First-principles data

At the r²SCAN on HSE06 geometries level, the copper-carbon pair (Cu_i–C_O) in quartz (SiO2) (space group P3221, no. 154) (charge 0, spin 1/2, about C1 symmetry, nucleus: O with 2 Si at 1.60 to 1.65 Å, 2.79 Å from the atom with the most spin) (remark: in a test radical the isotropic part was over 25% off the all-electron value) shows a ¹⁷O hyperfine coupling (Axx + Ayy + Azz)/3 of -8.58 MHz and a ¹⁷O anisotropic hfi parameter (A∥ − a)/2 of -2.16 MHz. At the r²SCAN on HSE06 geometries level, cobalt incorporated on the hafnium sublattice in monoclinic HfO2 (space group P21/c, no. 14) (charge 0, spin 5/2, about C1 symmetry, nucleus: O with 1 Co at 1.85 Å and 2 Hf at 2.09 to 2.16 Å, 1.85 Å from the atom with the most spin) (remark: a lower, rearranged state exists; in a test radical the isotropic part was over 25% off the all-electron value) shows a ¹⁷O hyperfine coupling (Axx + Ayy + Azz)/3 of -21.0 MHz and a ¹⁷O anisotropic hfi parameter (A∥ − a)/2 of 3.88 MHz. According to DD-PBE0 on HSE06 geometries, an oxygen divacancy (Va_O–Va_O) in rocksalt MgO (charge +1, spin 1/2, about D2h symmetry, nucleus: O with 6 Mg at 2.09 to 2.13 Å, 2.09 Å from the atom with the most spin, mean of 2 alike) has a ¹⁷O hyperfine coupling (Axx + Ayy + Azz)/3 of -12.2 MHz, a ¹⁷O anisotropic hfi parameter (A∥ − a)/2 of -2.40 MHz, a ¹⁷O NQCC of -0.41 MHz and a net spin within the atom's Voronoi cell of 0.016 electrons. At the DD-PBE0 on HSE06 geometries level, selenium incorporated on the oxygen sublattice in InGaZnO4 (space group P2/m, no. 10) (Ga and Zn ordered in rows, charge +1, spin 1/2, on the O site with 2 Ga and 2 Zn at a mean 2.03 Å, about Cs symmetry, nucleus: O with 1 Zn at 1.94 Å and 3 In at 2.17 to 2.18 Å, 2.96 Å from the atom with the most spin) (remark: this charge is never the stable one) shows a ¹⁷O hyperfine coupling (Axx + Ayy + Azz)/3 of -23.0 MHz, a ¹⁷O anisotropic hfi parameter (A∥ − a)/2 of -11.6 MHz, a ¹⁷O NQCC of -1.24 MHz and a net spin within the atom's Voronoi cell of 0.071 electrons. At the PBEsol on HSE06 geometries level, the nitrogen-nitrogen pair (N_O–N_O) in wurtzite ZnO (charge +1, spin 1/2, about C1 symmetry, nucleus: O with 4 Zn at 1.92 to 1.98 Å, 3.82 Å from the atom with the most spin) (remark: this charge is never the stable one) shows a ¹⁷O hyperfine coupling (Axx + Ayy + Azz)/3 of -24.4 MHz, a ¹⁷O anisotropic hfi parameter (A∥ − a)/2 of -2.55 MHz and a net spin within the atom's Voronoi cell of 0.020 electrons. According to r²SCAN on HSE06 geometries, As on Al's site in alpha-Al2O3 (space group R-3c) (charge -3, spin 1/2, about C1 symmetry, nucleus: O with 4 Al at 1.82 to 2.02 Å, 2.82 Å from the atom with the most spin) (remark: this charge is never the stable one; in a test radical the isotropic part was over 25% off the all-electron value) has a ¹⁷O hyperfine coupling (Axx + Ayy + Azz)/3 of -31.6 MHz and a ¹⁷O anisotropic hfi parameter (A∥ − a)/2 of -5.36 MHz. According to r²SCAN on HSE06 geometries, the hydrogen-hydrogen pair (H_i–H_i) in rutile TiO2 (space group P42/mnm, no. 136) (charge +1, spin 1/2, about C1 symmetry, nucleus: O with 3 Ti at 1.89 to 2.04 Å and 1 H at 2.01 Å, 2.04 Å from the atom with the most spin) (remark: this charge is never the stable one; in a test radical the isotropic part was over 25% off the all-electron value) has a ¹⁷O hyperfine coupling (Axx + Ayy + Azz)/3 of 3.60 MHz and a ¹⁷O anisotropic hfi parameter (A∥ − a)/2 of -1.99 MHz. At the DFT-HSE06 level, interstitial oxygen in ordered Hf0.5Zr0.5O2 (space group Pc, no. 7) (polar orthorhombic phase, Hf and Zr in alternate (001) planes, charge +1, spin 1/2, about C1 symmetry, nucleus: O with 2 Hf at 2.06 to 2.10 Å and 1 Zr at 2.19 Å, 3.4 Å from the atom with the most spin) (remark: this charge is never the stable one) shows a ¹⁷O hyperfine coupling (Axx + Ayy + Azz)/3 of -4.63 MHz, a ¹⁷O anisotropic hfi parameter (A∥ − a)/2 of -3.94 MHz, a ¹⁷O NQCC of 1.77 MHz, an electric field gradient asymmetry parameter of 0.66, a net spin within the atom's Voronoi cell of 0.022 electrons and a spin-up minus spin-down s occupation in the atom's PAW sphere of 0.001 electrons. According to DD-PBE0 on HSE06 geometries, phosphorus incorporated on the silicon sublattice in zircon-type HfSiO4 (charge -2, spin 1/2, about C1 symmetry, nucleus: O with 1 P at 1.80 Å and 2 Hf at 2.03 to 2.08 Å, 1.8 Å from the atom with the most spin) (remark: this charge is never the stable one) has a ¹⁷O hyperfine coupling (Axx + Ayy + Azz)/3 of -121 MHz, a ¹⁷O anisotropic hfi parameter (A∥ − a)/2 of -19.2 MHz and a net spin within the atom's Voronoi cell of 0.127 electrons. According to DD-PBE0 on HSE06 geometries, the vacancy-nitrogen pair (Va_O–N_O) in rutile SnO2 (charge +2, spin 1/2, about C2v symmetry, nucleus: O with 3 Sn at 2.02 to 2.09 Å, 4.05 Å from the atom with the most spin, mean of 2 alike) has a ¹⁷O hyperfine coupling (Axx + Ayy + Azz)/3 of -0.55 MHz, a ¹⁷O anisotropic hfi parameter (A∥ − a)/2 of 0.16 MHz, a ¹⁷O NQCC of 7.12 MHz and a net spin within the atom's Voronoi cell of 0.001 electrons. At the PBEsol on HSE06 geometries level, C on O's site in monoclinic ZrO2 (space group P21/c) (charge +1, spin 1/2, on the O site with 3 Zr at a mean 2.09 Å, about C1 symmetry, nucleus: O with 1 C at 1.38 Å and 3 Zr at 2.13 to 2.80 Å, 1.38 Å from the atom with the most spin) (remark: this charge is never the stable one) shows a ¹⁷O hyperfine coupling (Axx + Ayy + Azz)/3 of -6.25 MHz, a ¹⁷O anisotropic hfi parameter (A∥ − a)/2 of -20.3 MHz, a ¹⁷O NQCC of -6.78 MHz and a net spin within the atom's Voronoi cell of 0.126 electrons. According to DFT-HSE06, Ge on Ga's site next to a vacancy of Ga in β-Ga2O3 (space group C2/m) (charge -1, spin 1/2, on the Ga site with 4 O at a mean 1.84 Å and the Ga site with 4 O at a mean 1.84 Å, about Cs symmetry, nucleus: O with 3 Ga at 1.84 to 1.96 Å, 2.47 Å from the atom with the most spin) (remark: this charge is never the stable one) has a ¹⁷O hyperfine coupling (Axx + Ayy + Azz)/3 of -10.3 MHz, a ¹⁷O anisotropic hfi parameter (A∥ − a)/2 of -8.46 MHz, a ¹⁷O NQCC of 5.79 MHz, an electric field gradient asymmetry parameter of 0.41, a net spin within the atom's Voronoi cell of 0.045 electrons and a spin-up minus spin-down s occupation in the atom's PAW sphere of 0.002 electrons.